Simulation summary

Compound, Space group, Theory, Result
tetragonal MnGa2S4, "P-42m, no. 111", DFT (r2SCAN), mean on site force constant (Mn) 117 N/m; mean on site force constant (Ga) 178 N/m; mean on site force constant (S) 146 N/m
monoclinic EuPSe3, "P2_1/c, no. 14", r2SCAN+rVV10, mean on site force constant (Eu) 63 N/m; mean on site force constant (P) 294 N/m; mean on site force constant (Se) 114 N/m